DFT results

With DFT-HSE06, we obtain for Zr adsorbed on free-standing single-layer 2H-MoS2 (remark: the same atoms are lower as another defect; not checked against measurements) a binding energy of the free neutral atom to the sheet (positive if bound) of 2.50 eV. Calculations on Zr adsorbed on free-standing single-layer 2H-WS2 with rev-vdW-DF2 (remark: the same atoms are lower as another defect; not checked against measurements) yield a binding energy of the free neutral atom to the sheet (positive if bound) of 2.53 eV. With rev-vdW-DF2, we obtain for H interstitial within a freestanding 2H-WSe2 monolayer (remark: not checked against measurements) a binding energy of the free neutral atom to the sheet (positive if bound) of 1.06 eV. Calculations on single Cl adatom on a freestanding 1T-PtSe2 monolayer with rev-vdW-DF2 (remark: not checked against measurements) yield a binding energy of the free neutral atom to the sheet (positive if bound) of 1.48 eV. With r2SCAN+rVV10, we obtain for Pd_ad on free-standing ML h-BN (remark: not checked against measurements) a binding energy of the free neutral atom to the sheet (positive if bound) of 1.29 eV.